Calculated properties

Compound  Symmetry  System  Functional  Remark  Result
GaP  -  O(i)  DD-RSH-CAM  a further charge may be stable; a charge may not be stable; a lower state may be missing; this method missed its lab check  upper limit of the stable charge-state range 0.00 e; minimum stable charge state -2 e
CaPt2  P63/mmc  after r2SCAN structural relaxation  r2SCAN + Boltzmann transport with a constant mean free path  not checked against measurements  transverse orbital magnetoresistance ratio averaged over three axes for field times mean free path of 100 T nm 2.5 %; transverse orbital magnetoresistance ratio averaged over three axes for field times mean free path of 1000 T nm 75 %; longitudinal orbital MR ratio [ρ(B) − ρ(0)]/ρ(0) at Bℓ = 100 T nm, three-axis mean 1.2 %; longitudinal orbital MR ratio [ρ(B) − ρ(0)]/ρ(0) at Bℓ = 1000 T nm, three-axis mean 17 %
Si  -  Ta(Si)  DD-RSH-CAM  -  no-phonon line energy for electron trapping by the defect in charge state +1 0.74 eV; reorganization energy for electron capture by the q = +1 defect 0.28 eV; mean energy of the phonons coupled to electron capture by a center of charge +1 18 meV; classical barrier height E_b for radiationless electron capture at defect charge +1 0.20 eV; peak emission energy E_em for electron capture at charge +1 (if radiative) 0.47 eV; spectral width of the emission at room temperature (e⁻ capture, initial q = +1) 0.29 eV
reaction Ru(CO)(PF3)(g) → Ru(PF3)(g) + CO(g)  -  -  ωB97M-V//ωB97X-D3(BJ)  not checked against measurements; unsure, as CCSD(T) disagrees; a ground state's spin is unsure  bond dissociation energy at 0 K 1.56 eV
amorphous Si40C44H60 (SiC:H, [H] = 42 at.%)  -  reaction Si-H + HF → Si-F + H2 of one molecule with one Si-H bond, at one 1.49 Å bond picked as typical, with the attacked Si bonded to 2 H and 2 C, and the leaving H to 1 Si, with the molecule beside it, before it reacts  r2SCAN+rVV10  the glass is a bond-switching model  net Bader charge of the silicon atom under attack 2.69 e; atoms-in-molecules (AIM) net charge of the leaving hydrogen -0.68 e; net atomic charge of the molecule's F from Bader analysis -0.79 e; Bader charge of the transferred hydrogen 0.70 e
gas-phase DEA pathway of Fe(C4H6)(CO)3 with Fe(C4H6)(CO)2⁻ as the ionic fragment and CO as the neutral fragment  -  ligand: butadiene  PBE0-D3(BJ)//ωB97X-D3(BJ)  not checked against measurements; the double hybrid and the other functionals disagree  thermochemical reaction threshold ΔE(0 K) 0.12 eV
Ru  P63/mmc  stretched equally in all directions within (0001), thickness unconstrained  r²SCAN  -  ε_zz at ε_xx = ε_yy = 12% -7.8 %; ε_zz at ε_xx = ε_yy = 14% -9.5 %; ε_zz at ε_xx = ε_yy = 16% -11.7 %
ligand exchange between WCl6 and SiH3N(CH3)2 to give W(N(CH3)2)Cl5 and SiH3Cl in the gas phase  -  -  ωB97X-D3(BJ)  -  newly formed W–N bond distance in product 1 1.92 Å; Mayer bond index for the W-N bond formed in the first product 1.31; q_W (Hirshfeld, product 1) 0.58 e; d(Si–Cl) of the new bond in the second product 2.05 Å; Mayer bond order between the newly bonded Si and Cl atoms in the second product 1.13; Hirshfeld charge on Si in the second product 0.34 e